## a regular Si-O bond near the interface of amorphous SiO2 on amorphous InGaZnO4 (model 2), 2.1 Å into the amorphous SiO2 from interface 1, total charge 0, reaction: Si-O + H2 → Si-H + H-O
r2SCAN+rVV10 + transition-state theory with a kT/h prefactor results
remark: one path at one site in one model; may include a change elsewhere in the stack; the reactants have a lower arrangement; not checked against measurements
log10(k_forward [s⁻¹]), ZPE included, at 125 °C: -19.8
log10(k_forward [s⁻¹]), ZPE included, at 400 °C: -6.2

## C dangling bond (three Si back bonds) near the interface of SiO₂ with the polar faces of 4H-SiC, 0.8 Å into the 4H-SiC from interface 2, the C face, (000-1), of 4H-SiC against SiO2, total charge 0, reaction: C• + NH3 → C-NH2 + H
r2SCAN + transition-state theory with a kT/h prefactor results
remark: one path at one site in one model; not checked against measurements
log10(k_forward [s⁻¹]), ZPE included, at 125 °C: -25.9
log10(k_forward [s⁻¹]), ZPE included, at 400 °C: -9.8
log10 of the ZPE-corrected reverse rate constant in s⁻¹ at 125 °C: 1.3
log10 of the ZPE-corrected reverse rate constant in s⁻¹ at 400 °C: 6.3

## interfacial Si dangling bond (O₂Si back-bonds) at the Si(110)/SiO₂ interface, 1.4 Å into the amorphous SiO2 from interface 1, total charge 0, reaction: Si-H → H in one of that atom's back bonds
RPBE + transition-state theory with a kT/h prefactor results
remark: one path at one site in one model; the bonds that change differ from those named; a lower spin state wasn't relaxed; the same calculation in HSE06 missed its lab check
log10(k_forward [s⁻¹]), ZPE included, at 125 °C: -18.0
log10(k_forward [s⁻¹]), ZPE included, at 400 °C: -5.1
log10 of the ZPE-corrected reverse rate constant in s⁻¹ at 125 °C: 2.2
log10 of the ZPE-corrected reverse rate constant in s⁻¹ at 400 °C: 6.8

## O vacancy in the near-interface region of SiO₂ on strained Si₀.₇₅Ge₀.₂₅(001) (matched to Si), 2.0 Å into the amorphous SiO2 from interface 1, total charge 0, reaction: Si-Si + H2 → Si-H + H-Si
RPBE + transition-state theory with a kT/h prefactor results
remark: one path at one site in one model; may include a change elsewhere in the stack; the reactants have a lower arrangement; not checked against measurements
log10(k_forward [s⁻¹]), ZPE included, at 125 °C: -10.5
log10(k_forward [s⁻¹]), ZPE included, at 400 °C: -0.7

## near-interface Si dangling bond with three Si neighbours in HfO₂/SiO₂/Si(001), 0.6 Å into the Si from interface 4, the lower (001) face of Si against SiO2, total charge 0, reaction: Si-F + H2O → Si-OH + HF
HISS + transition-state theory with a kT/h prefactor results
remark: one path at one site in one model; not checked against measurements
log10(k_forward [s⁻¹]), ZPE included, at 125 °C: -4.5
log10(k_forward [s⁻¹]), ZPE included, at 400 °C: 2.8
log10 of the ZPE-corrected reverse rate constant in s⁻¹ at 125 °C: -0.6
log10 of the ZPE-corrected reverse rate constant in s⁻¹ at 400 °C: 5.2